{"formula": "Sn2GeSi", "sg": "Pm", "xc": "PBEsol", "volume [Å³ per atom]": 27.6}